DFT results

| Compound | Space group | System | Method | Result |
|---|---|---|---|---|
| AlMo | - | thin (100)-oriented layer, ~8 Å thick | v2-sregTM | work function φ 4.20 eV |
| BPd<sub>6</sub>Y<sub>2</sub> | Fm-3m, No. 225 | neutral V<sub>Y</sub>, 36-atom simulation cell, with respect to the elemental phases | r2SCAN+SOC | formation enthalpy 2.83 eV |